DFT results

Crystal  Space group  System  Method  Remark  Specific surface energy [J m-2]  measured
WGe2  I4/mmm  (001) slab, 8.3 Å film  PET-OMAD-S (machine-learned potential)  -  1.66  -
Ta2O5  Cmmm  (010) slab, 19.5 Å film  RPBE  doubtful: it includes the strain energy of another functional's geometry  0.32  -
r-TiAl2  -  (001) slab, 6.0 Å film  PBEsol  -  1.76  -
Li2ScInO4  I-4m2  (100) slab, 10.6 Å film  PBE  doubtful: it includes the strain energy of another functional's geometry  0.68  -
orthorhombic Ta3N5  -  (001) slab, 10.2 Å film  PET-OMAD-S+D3(BJ) (machine-learned potential)  -  2.43  -
ordered Ta0.5Nb0.5P  Imm2  (010) slab, 10.0 Å film  PBE  -  2.69  -
SiO2  Pna21  (100) surface, 5.1 Å film  PBE+D4  doubtful: it includes the strain energy of another functional's geometry  0.78  SiO2 (amorphous): mean surface energy 0.26 J/m² (296 K, total surface energy (enthalpy), heat of solution)
YScInN3  C2/m  (100) slab, 14.7 Å film  r2SCAN  -  2.47  -